DFT results

Task: estimate the r²SCAN result for Li2MgOF2 (No. 139).
Answer: density 2.99 g/cm³, energy above competing phases 17 meV/atom and cohesive energy 4.67 eV/atom

Task: estimate the r2SCAN+rVV10 result for BaLuScTe4 (No. 62).
Answer: density 6.26 g/cm³, energy above competing phases 3 meV/atom and cohesive energy 4.71 eV/atom